With r2SCAN, we obtain for Ti<sub>2</sub>AuC in P6<sub>3</sub>/mmc a volume of 13.8 Å³/atom. Calculations on Ag<sub>10</sub>CoNi in I4/mmm with PET-OMat-S (machine-learned potential) yield a formation energy of 0.14 eV/atom.